DFT results

Formula, Symmetry, Case, Theory, Remark, Result
alpha-quartz SiO2, P3221, "Al on Si's site next to Ge on Si's site, charge 0, spin 1/2, about C1 symmetry, nucleus: O with 1 Si at 1.60 Å and 1 Al at 1.71 Å, 2.63 Å from the atom with the most spin", r²SCAN on HSE06 geometries, "HSE06, which gave the structure, may spread the hole too far", site spin magnetisation (Voronoi-cell integration) 0.183 electrons
rock-salt AlN doped with 12.5 at.% Sc (cation basis), -, "unstressed, disorder represented by a single Al₄₂Sc₆N₄₈ quasirandom cell", r²SCAN+rVV10, -, unit-cell dimension a 4.104 Å